Simulation summary

| crystal | system | functional | remark | C_Q (e²qQ/h) of ¹⁷O [MHz] |
|---|---|---|---|---|
| amorphous Ga-Zn-O with Ga:Zn = 5:1 | O atom (bonded to 2 Ga and 1 Zn at 1.85 to 1.94 Å), defect-free, quenched sample 5 | r2SCAN with semicore states | such values missed their lab check; a learned potential made the glass | 6.70 |
| amorphous In-Zn-O with In:Zn = 1:5 | O atom (bonded to 2 In and 2 Zn at 1.93 to 2.30 Å), defect-free, quenched sample 6 | LAK on r2SCAN geometries | such values missed their lab check; a learned potential made the glass | -2.40 |